Simulation summary

## amorphous GeS2, reaction Ge-S + H2O → Ge-OH + H-S of one molecule with one Ge-S bond, at one 2.22 Å bond picked as typical, with the attacked Ge bonded to 4 S, and the leaving S to 2 Ge at an angle of 100° to the bond, with the molecule beside it, before it reacts
r2SCAN+rVV10 results
remark: a learned potential made the glass
distance between the attacked Ge and the leaving S: 2.23 Å
interatomic distance from the attacked Ge center to the O of the reacting molecule: 5.00 Å
distance of the transferred hydrogen atom from the molecule's oxygen atom: 0.97 Å
leaving S–transferred H separation: 2.84 Å